DFT results

HSE06 gives Cu₂HgSnSe₃S (Cm) an average volume per atom of 24.1 Å³ per atom.

HSE06 predicts that YSb₃Se₆ (P2₁/m) has a calculated band gap of 1.22 eV.